Ta2Se3 (P21/m), (110) surface, 8.9 Å film | r2SCAN+SOC | valence band maximum below the vacuum level 3.71 eV